Computed values

Crystal & Symmetry & Method & Remark & Result \\
\hline
PtAg$_4$Zn$_5$ & P4/mmm & r2SCAN meta-GGA & - & reflectance at 450 nm 59 %; reflectance at 550 nm 66 %; reflectance at 633 nm 74 %; reflectance at 650 nm 76 % \\
Ba7TeSe5 & Cmcm & r2SCAN+rVV10 & - & ⟨V$_{Bader}$⟩(Ba) 31.3 Å³; ⟨V$_{Bader}$⟩(Te) 59.6 Å³; ⟨V$_{Bader}$⟩(Se) 43.1 Å³ \\
HfTa$_6$Mo$_2$ & C2/m & r2SCAN meta-GGA & - & Fermi-level DOS including spin-orbit effects 0.95 per eV per atom \\
Ca$_8$H$_2$As$_4$O & I4/mmm & r2SCAN meta-GGA & - & formation energy per atom -1.50 eV per atom \\
Ca$_3$Pd$_4$P$_4$ & Pmmm & r2SCAN meta-GGA & - & volume-normalized absorption cross section of a small nanosphere in water (400–700 nm) 19 μm²/μm³; volume-normalized absorption cross section of a small nanosphere in water (700–1350 nm) 9.2 μm²/μm³ \\
FeCo$_4$Ga$_3$ & R$\bar{3}$m & r2SCAN meta-GGA & - & calculated band gap E$_g$ 0.00 eV \\
C$_{13}$H$_{11}$CuN$_3$O$_5$S & P1 & r2SCAN+rVV10 & - & single-crystal elastic constant C45 0.3 GPa; single-crystal elastic constant C46 -0.1 GPa; single-crystal elastic constant C56 -1.2 GPa \\
RbHg$_2$MnCl$_8$ & P$\bar{1}$ & r2SCAN+U+rVV10 & - & largest spin magnetic moment in an atom-centered sphere 3.74 Bohr magnetons \\
LiMnCrTi$_3$(PO$_4$)$_6$ & R3 & r2SCAN+U & - & formation energy per atom -2.73 eV per atom \\
SrCa$_2$LaRu & P4/mmm & r2SCAN meta-GGA & - & modulus of rigidity 14.8 GPa; E-modulus 38.1 GPa; ν 0.29; ρ 3.71 g cm⁻³; bulk modulus (K) 28.0 GPa; elastic anisotropy index Aᵁ 0.79 \\
Li2AgPbCl6 & C2/c & r2SCAN+rVV10 & - & magnitude of the spin contribution to the silver magnetic moment in the presence of SOC 0.36 Bohr magnetons \\
TiTaNbMo & Imm2 & r2SCAN meta-GGA & - & formation energy per atom -0.08 eV per atom \\
Ba$_5$SrSb$_4$ & C2/m & r2SCAN+rVV10 & - & single-crystal elastic constant C46 0.3 GPa \\
C18H8N5S2 & P21/m & r2SCAN+rVV10 & - & V$_{zz}$ at the S nucleus 18.9 ×10²¹ V/m²; S-site field-gradient asymmetry parameter 0.21; abs(C$_Q$) for S 31.7 MHz; S NQR frequency ν$_{NQR}$ (highest line) 16.0 MHz \\
Pb$_3$Pa$_2$Se$_8$ & C2/m & HSE06 hybrid DFT & - & calculated band gap E$_g$ 1.53 eV \\
BaGa & P$\bar{1}$ & r2SCAN meta-GGA & metallic, and in good metals electrons carry most of the heat & bulk modulus divided by modulus of rigidity 1.80; longitudinal wave velocity 2.94 km/s; transverse speed of sound 1.66 km/s; average sound velocity 1.85 km/s; T$_{Debye}$ 171 K; theoretical minimum κ$_L$ 0.34 W/m-K \\
Bi$_3$Se$_4$ & R$\bar{3}$m & r2SCAN+rVV10 & - & per-atom electron population of the occupied Bi(6s) states 2.0; E$_F$-referenced center of mass of the occupied Bi 6s partial DOS -11.52 eV; per-atom electron population of the occupied Bi(6p) states 2.4; per-atom electron population of the occupied Se(4p) states 4.5; E$_F$-referenced center of mass of the occupied Se 4p partial DOS -3.67 eV \\
C$_{12}$H$_{14}$MnN$_4$O$_{14}$ & P$\bar{1}$ & r2SCAN+U+rVV10 & - & valence band edge splitting ΔE$_v$ between spin channels 1.56 eV; opposite-spin CBM relative to the overall CBM 0.04 eV \\
Y$_3$Pd$_4$Zn$_7$ & C2/m & r2SCAN meta-GGA & - & mean Bader charge on yttrium atoms 1.74 e; mean Bader charge on palladium atoms -1.14 e; mean Bader charge on zinc atoms -0.09 e \\
AgIn2Ga2 & Ibam & r2SCAN meta-GGA & - & average volume per atom 22.1 Å³/atom \\
Eu2MnSbO7 & Imma & r2SCAN+U & - & magnitude of the spin contribution to the europium magnetic moment in the presence of SOC 6.04 Bohr magnetons; magnitude of the spin contribution to the manganese magnetic moment in the presence of SOC 3.26 Bohr magnetons; total spin magnetization with SOC 15.95 μB per formula unit \\
SrTi$_3$Bi$_4$ & Fmmm & r2SCAN+rVV10 & - & imaginary part of the interband dielectric function at 3 eV 14; imaginary part of the interband dielectric function at 5 eV 10 \\
RhPdCu$_6$ & P4/mmm & r2SCAN meta-GGA & - & formation energy per atom -0.03 eV per atom \\
Cu$_2$MgO$_4$ & I4$_1$/a & r2SCAN meta-GGA & - & bulk modulus B 145 GPa \\
La2PdO4 & P4/ncc & r2SCAN meta-GGA & - & formation energy per atom -2.82 eV per atom \\
Mg$_3$Ga$_6$Al & Immm & r2SCAN meta-GGA & - & resistivity × MFP, worst axis 15.8 ×10⁻¹⁶ Ω m² \\
Ag3Au2In2 & C2/m & r2SCAN meta-GGA & - & calculated E$_g$^SOC 0.00 eV \\
Ba$_3$Ho$_4$O$_9$ & R32 & HSE06 hybrid DFT & 4f levels left out & calculated direct band gap 4.74 eV \\
La$_2$HfO$_5$ & C2/c & r2SCAN meta-GGA & - & band gap pressure coefficient 9.3 meV/GPa; calculated volumetric deformation potential of the energy gap -1.35 eV; calculated hydrostatic deformation potential of the lowest direct gap (dE/d ln V) -1.05 eV; bulk modulus (K) 145 GPa \\
ScZr2TiBi2 & I4mm & r2SCAN meta-GGA & - & ⟨V$_{Bader}$⟩(Sc) 13.8 Å³; ⟨V$_{Bader}$⟩(Zr) 19.6 Å³; ⟨V$_{Bader}$⟩(Ti) 15.9 Å³; ⟨V$_{Bader}$⟩(Bi) 36.9 Å³ \\
LaY4Mg & P4/mmm & r2SCAN meta-GGA & - & wavelength at the reflectance minimum 570 nm; R$_{min}$ at the reflectivity dip 53 % \\
C4H20MnN4O18V6 & P-1 & r2SCAN+U+rVV10 & - & single-crystal elastic constant C24 -3.0 GPa; single-crystal elastic constant C25 -2.6 GPa; single-crystal elastic constant C26 3.5 GPa; single-crystal elastic constant C34 6.2 GPa; single-crystal elastic constant C35 -2.5 GPa; single-crystal elastic constant C36 -3.5 GPa \\